DFT results

PBEsol gives MgBa2S2BrCl (I4mm) an electron effective mass of 0.79 m_e.
TASK gives AgNaGe2H6 (Pm) an electron effective mass of 0.51 m_e.
r2SCAN gives HgPbSSe (P3m1) (remark: doubtful) an electron effective mass of 0.26 m_e.
PBEsol gives NaAlPb2O6 (R3) an electron effective mass of 0.27 m_e.
SG4 predicts that Li3TaSSe3 (R3m) (remark: doubtful) has an electron effective mass of 1.73 m_e.
r2SCAN predicts that LiScCaS3 (C2/m) has an electron effective mass of 0.51 m_e.
AM05 gives Al7As5Sb2 (I-4m2) an electron effective mass of 0.17 m_e.
PBEsol gives GaB2NP2 (P3m1) an electron effective mass of 0.24 m_e.
AK13 gives Al4P3N (P-43m) an electron effective mass of 0.35 m_e.
PBEsol+D3(BJ) predicts that Li2CsAs (R-3m) has an electron effective mass of 0.21 m_e.
mTASK predicts that Bi2Sr3S4Te2 (R-3m) has an electron effective mass of 0.30 m_e.
r2SCAN gives Pb5Mg2Se2Te5 (R3m) (remark: doubtful: the gap is so narrow that the bands may be inverted) an electron effective mass of 0.63 m_e.
HSE03+SOC predicts that InGaF4 (C2/c) has an electron effective mass of 0.53 m_e.
MVS predicts that Al2Na2Se3S (P1) has an electron effective mass of 0.29 m_e.
r2SCAN gives Al2GaScInN5 (Cm) an electron effective mass of 0.31 m_e.
HSE06 gives SnIrZrLi (F-43m) (remark: doubtful) an electron effective mass of 5.49 m_e.
mBJ predicts that Cd5SSe4 (R3m) has an electron effective mass of 0.18 m_e.
mTASK gives TiHf2GeC4 (P3m1) an electron effective mass of 0.55 m_e.
r2SCAN+SOC predicts that InLi2Cl3 (Immm) has an electron effective mass of 0.57 m_e.
PBEsol gives PbSnScLiO6 (R3) an electron effective mass of 0.45 m_e.
PBEsol gives Al7P2As2Sb3 (I-4m2) an electron effective mass of 0.19 m_e.
r2SCAN gives AlBiF6 (R-3) an electron effective mass of 0.97 m_e.
HSE06 gives Al3CuSb2Te2 (P-4m2) (remark: doubtful) an electron effective mass of 0.21 m_e.
r2SCAN gives In2Ga2AlAs5 (Imm2) an electron effective mass of 0.05 m_e.